RPBE gives zinc selenide (ZnSe) (F-43m) (under [110] uniaxial tensile stress) a true tensile stress σ at ε = 15% of 6.88 GPa, a true tensile stress σ at ε = 17.5% of 7.32 GPa, a true tensile stress σ at ε = 20% of 7.61 GPa, a true tensile stress σ at ε = 22.5% of 7.78 GPa, a true tensile stress σ at ε = 25% of 7.83 GPa and a true tensile stress σ at ε = 27.5% of 7.78 GPa.
r2SCAN meta-GGA predicts that an ordered alloy with P on 1 of 16 Ru sites in Ru (P63/mmc) (neutral Ru15P cell of symmetry Pm) has a mean lattice parameter ⟨a⟩ (host-cell basis) of 2.697 angstrom and an average lattice parameter c referred to the host unit cell of 4.270 angstrom.
ωB97M-V/C-PCM//B3LYP-D4 gives the aqueous cleavage of the Si-N bond of Si(NH2)(OH)2-NH2 (a cluster model of silicon nitride) by water (helped by H3PO4) (3 further explicit waters, etchant at 1 mol/L, associative path) (remark: this method missed its lab check) a relative Gibbs energy of TS3 (Si-N scission, 25 °C, separated reactants = 0) of -36.0 kJ mol⁻¹.
DD-r2SCAN + one-dimensional multiphonon theory with HSE06 coupling predicts that Sb on Zn's site in wurtzite ZnO (P63mc) (net spin 1 μB at charge +2 and 0 μB at charge +1) (remark: one charge is never the lowest (negative U); such values missed their lab check badly, and real capture can be far faster) has an electron capture cross section by direct multiphonon emission at 300 K for the defect in charge state +2 of 1.8e-14 cm² and a direct multiphonon hole capture cross-section at 300 K, charge state +1 of 1.7e-22 cm².
r2SCAN-D4//ωB97X-D3(BJ) gives the gas-phase abstraction Ru(dmbd)(CO)3 + Br → Ru(CH3C(CH2)C(CH2)CH2)(CO)3 + HBr (dmbd: 2,3-dimethylbutadiene) (remark: the same calculation in ωB97M-V missed its lab check on transition metals' reaction enthalpies) a ΔH of reaction at 298 K of 2.5 kJ mol⁻¹.
RPBE gives ZrB2 (P6/mmm) (AlB2-type structure, in tension along [2-1-10], other stresses relaxed) (remark: not checked against measurements; in r2SCAN an instability sets in before the peak) an engineering strain corresponding to the ideal tensile strength of 25 %.
LC-ωPBE-D3(BJ)/SMD//B3LYP-D4 gives the aqueous oxidation of the Si-H bond of Si(OH)-H on an edge of a ten-atom cage cut from silicon and capped with H, as on a (100) face (a cluster model of silicon) by H2O2 with F⁻ (3 further explicit waters, etchant at 1 mol/L, its parts already together, multistep oxidation) (remark: this method missed its lab check) an activation free energy at 25 °C (largest rise from the reactants or any earlier minimum) of 114.3 kJ mol⁻¹ and a common logarithm of the transition-state theory (TST) rate per bond per second with 1 molar pre-associated etchant at 25 °C of -7.2.
r2SCAN+rVV10//rev-vdW-DF2 gives the reaction Ir(EtCp)(chd)* → Ir(chd)* + (EtCp)* on Ir(111) precovered with 7.4 O per nm² (1.61 nm² cell, chd: 1,3-cyclohexadiene) (remark: the same calculation in rev-vdW-DF2 missed its lab check on clean surfaces' barriers; only an estimate, as no saddle converged; it binds differently on the clean surface; the clean surface's value is doubtful) a change in transition-state energy from the clean surface, with both energies relative to the gas of 0.45 eV.
rev-vdW-DF2 gives SiHCl2 adsorbed on Si-terminated C54-TiSi2(111) precovered with 1.7 C6H6 per nm² (1.82 nm² cell) (remark: this method missed its lab check on clean surfaces; the clean surface's cell may differ in width) a ΔE_ads relative to the clean surface (positive = weaker adsorption) of -0.26 eV.
r2SCAN+rVV10 gives the reaction O-H* + SiMe4 → O-SiMe3* + CH4 (first ligand exchange) on a-SiO2 surface with an areal OH density of 4.1 × 10¹⁴ cm⁻² (1.45 nm² surface cell) (remark: not checked against measurements; one patch of a glass that a learned potential made; the reference surface relaxed to a lower form) an E(pre-reaction complex) − E(surface) − E(gas-phase reactant) of -0.62 eV, a final-state energy with the by-product desorbed, referenced to the isolated reactants of -1.56 eV, a net energy change from isolated reactants to isolated products at the most favorable site examined of -1.62 eV, a ΔE (separated reactants → adsorbed products, before desorption) of -1.79 eV and a desorption energy of the gaseous byproduct of 0.23 eV.
r2SCAN+rVV10 predicts that a short-circuited Mo(110)/wurtzite Al0.67Sc0.33N(0001)/Mo(110) capacitor (8 cation planes thick, ordered alloy with zigzag chains of the rarer cation, bcc Mo strained to fit the film, abrupt single-domain model, polarized from bottom to top, with one N vacancy in the layer of cation plane 2 from the bottom, one per 83 Å², neutral cell, planes counted from the interface that the polarization points away from) (remark: not checked against measurements) has an energy shift of the bands in cation layer 7 upon defect formation (E_F set to zero) of -0.01 eV and an energy shift of the bands in cation layer 8 upon defect formation (E_F set to zero) of 0.00 eV.
HSE06 hybrid DFT predicts that yttrium at the aluminum position next to silicon at the aluminum position in wurtzite aluminum nitride (charge 0, spin 1/2, about C1 symmetry, nucleus: Y with 5 N at 2.15 to 2.92 Å, part of the defect, 2.96 Å from the atom with the most spin) has a Voronoi spin population of the atom of 0.189 electrons, a site-projected net spin of s character (PAW sphere) of 0.007 electrons, a p contribution to the site's PAW-sphere spin magnetisation of 0.068 electrons, a N_d↑ − N_d↓ in the atom's PAW sphere of 0.116 electrons and a f-orbital spin population in the atom's PAW sphere of 0.012 electrons.
DD-PBE0 on HSE06 geometries predicts that niobium at the hafnium position next to carbon at the oxygen position in baddeleyite-type hafnium oxide (charge -2, spin 1/2, on the O site with 4 Hf at a mean 2.20 Å, about C1 symmetry, nucleus: O with 3 Hf at 2.12 to 2.22 Å and 1 Nb at 2.22 Å, 2.22 Å from the atom with the most spin) has an isotropic hyperfine parameter a for ¹⁷O of -3.12 MHz, a uniaxial hyperfine constant b of the oxygen-17 nucleus (A∥ = a + 2b) of -3.88 MHz, a C_Q(¹⁷O) of -0.89 MHz and a Voronoi spin population of the atom of 0.035 electrons.
r2SCAN+rVV10 predicts that a Si atom (in C3H9Si; bonded to 3 C, and to N of the surface) of reacted SiMe3(OMe) (split into C3H9Si (on N) and CH3O (on Ta)) on clean (100) facet of the cubic polymorph of TaN (distorted structure) (surface coverage 0.65 nm⁻²) (remark: the thin slab distorts; the surface is metastable, as it has a lower form; other products may be lower) has a smallest bond length d(Si–C) of 1.87 angstrom, a longest Si–C bond length of 1.89 angstrom, a bond length between adsorbate Si and surface N of 1.77 angstrom and a height h above the top non-H atom of the adsorbate-free slab of 2.1 angstrom.
r2SCAN+rVV10 predicts that a gain peak (mostly the umbrella of CH3 bonded to Si) in the infrared difference spectrum (after less before, reacting groups only, field normal to the surface, 20 cm-1 line width) of the step S-H* + SiMe3(NMe2) → S-SiMe3* + HNMe2 on Ge(100)-(2×1):H,SH (one of each per dimer, SH at the same end of every dimer in a row) (1.3 nm² supercell) (remark: not checked against measurements; the product may have lower forms) has a ΔI_IR gained per cell (equal-height single line) of 15 km/mol.
r2SCAN meta-GGA gives an In atom (bonded to 6 O at 2.10 to 2.37 Å) in amorphous In-Ga-Zn oxide (In:Ga:Zn = 2:1:3) (defect-free, quenched sample 3) (remark: such values missed their lab check, which had only other elements; a learned potential made the glass; the sign means little, as η is near 1) a ¹¹⁵In C_Q of 190 MHz and an electric field gradient asymmetry parameter of 0.93.
HSE06//r2SCAN+rVV10 gives Cu2O(111), bare before modification, with each of 0.8 O per nm² replaced by 2 Cl (surface unit cell of 1.24 nm²) (remark: a rebuilt layer, which a real surface needn't reach) a vacuum potential energy step change from the unmodified surface, relative to the deep-slab potential of 0.31 eV.
HSE06-D3(BJ)//r2SCAN+rVV10 predicts that the reaction Zr(tfac)3* + Htfac(g) → Zr(tfac)4* + H* (on O) (tfac = trifluoroacetylacetonate) at a top Zr atom (originally bonded to 6 O) on unmodified (-111) face of monoclinic-phase ZrO2 (surface unit cell of 1.33 nm²) (remark: not checked against measurements; a state may be metastable; crowded by its periodic images) has a ligand uptake energy (negative = exothermic) of -1.57 eV.
rev-vdW-DF2 gives the reaction CH3OH* + F* → CH3O* + HF* on Mo(321) precovered with 10.8 F per nm² (1.11 nm² cell) (remark: this method missed its lab check on clean surfaces' barriers) an E_a relative to separately adsorbed reactants of 0.30 eV and an activation energy of the reverse reaction from the separately adsorbed products of 0.45 eV.
r2SCAN meta-GGA predicts that Ge on Al's site at the Al core of the 90° Shockley partial in aluminum antimonide (AlSb) (F-43m) (Burgers vector 1/6⟨112⟩, line along ⟨110⟩, glide plane (111), core structure: glide set, with the double-period reconstruction, one defect per 17.5 Å of line) (remark: not checked against measurements) has a charge transition level ε(+1/0) in the bulk, relative to the VBM of 0.94 eV and a charge transition level ε(0/-1) in the bulk, relative to the VBM of 1.29 eV.
r2SCAN meta-GGA predicts that silicon carbide (SiC) (F-43m) (under [100] uniaxial compressive stress) has a true stress in compression at 24% strain of 53.7 GPa, a true stress in compression at 26% strain of 55.4 GPa, a true stress in compression at 28% strain of 57.4 GPa and a true stress in compression at 30% strain of 59.7 GPa.
r2SCAN meta-GGA gives interstitial H in amorphous In-W oxide (In:W = 14:1) (mean over sites) (remark: a learned potential made the glass; not checked against measurements; some of its traps are shallow in r2SCAN, and may ionise in a larger cell) an E(OH beside 2 trapped e⁻) − E(hydride) at charge -1 of -0.58 eV.
DFT-LDA gives O-deficient antipolar orthorhombic (Pbca) ZrO2 with 3.12% of the O sites vacant, uncompensated (in-plane lattice fixed to that of the (001)-oriented polar phase under -2% biaxial strain, own lowest-energy orientation, Zr32O62 supercell) (remark: not checked against measurements) a smallest pseudocubic lattice constant of 4.917 angstrom, a b_pc (a_pc ≤ b_pc ≤ c_pc) of 5.108 angstrom and a longest pseudocubic lattice parameter of 5.209 angstrom.
optB88-vdW//rev-vdW-DF2 predicts that [CH3][N]1[SiH]2[N]([CH3])[C]12[CH3] adsorbed on Ni(111) (remark: the same calculation in rev-vdW-DF2 missed its lab check; some starts fell apart, so it may be short-lived) has a surface binding energy of the adsorbate, E_b (negative if bound) of -3.55 eV and a formation energy referenced to gas-phase CH4, NH3, SiH4 and H2 of 1.76 eV.